{"formula": "CoIr2", "sg": "P-3m1", "case": "+1% biaxial strain parallel to (0001)", "xc": "LDA", "net magnetization [μB per atom]": 0.45}